Computed values

Calculations on Rb3AuGa8 (I-4m2) with r2SCAN yield a density of 5.68 g/cm³, an energy above competing phases of 7 meV/atom, a cohesive energy of 2.61 eV/atom and a states at Fermi level of 0.21 per eV per atom. With r2SCAN, we obtain for RbCu2P (rubidium copper phosphide) (R-3m) a net magnetic moment of 0.00 μB per atom. Calculations on Ga9Sb7H2Te2 (Amm2) with r2SCAN+D4 yield a formation energy of -0.20 eV per atom. With r2SCAN, we obtain for Rb2Y2W3O13 (rubidium yttrium tungsten oxide) (C2/c) a volume of 20.4 Å³ per atom.